First-principles data

We ran r²SCAN+rVV10 on tetragonal La₄SbO₄Cl₂ (space group I4/mmm) and found that its modulus of elasticity in shear is 37 GPa and its Young's modulus is 95 GPa.
We ran r²SCAN+U on Mg3Ge3V2O12 (space group I212121) and found that its modulus of elasticity in shear is 84 GPa and its Young's modulus is 218 GPa.
We ran r2SCAN meta-GGA on rhombohedral Mg₂Ca₂As₂Se (space group R3̄m) and found that its modulus of elasticity in shear is 38 GPa and its Young's modulus is 93 GPa.
When monoclinic Cs₇AsTe₂ (space group P2₁/m) is calculated with r²SCAN+rVV10, the modulus of elasticity in shear is 5 GPa and the Young's modulus is 12 GPa.
When LaFe3Si2 (space group P6/mmm) is calculated with r2SCAN meta-GGA, the modulus of elasticity in shear is 25 GPa and the Young's modulus is 69 GPa.
We ran r2SCAN meta-GGA on monoclinic Co₃FeB₄ (space group Pm) and found that its modulus of elasticity in shear is 157 GPa and its Young's modulus is 399 GPa.
We ran r²SCAN+rVV10 on K2Ge2SiO7 (space group P21) and found that its modulus of elasticity in shear is 36 GPa and its Young's modulus is 90 GPa.
When monoclinic Fe₅Na₃O₉ (space group C2/c) is calculated with r²SCAN+U, the modulus of elasticity in shear is 38 GPa and the Young's modulus is 101 GPa.